Calculated properties

We ran r2SCAN+rVV10 (on a learned potential's structures, which DFT didn't relax again where its forces were small, with any size correction from that potential's own relaxations) on LiPbI₃ (R3̄, no. 148) (ion: I, by: vacancy, directions: 1) and found that its V_I hopping barrier E_mig for the easiest percolating pathway is 0.408 eV. We ran r2SCAN+rVV10 (on a learned potential's structures, which DFT didn't relax again where its forces were small, with any size correction from that potential's own relaxations) on PbCd₂I₆ (R3̄, no. 148) (ion: I, by: vacancy, directions: 1) and found that its V_I hopping barrier E_mig for the easiest percolating pathway is 0.44 eV.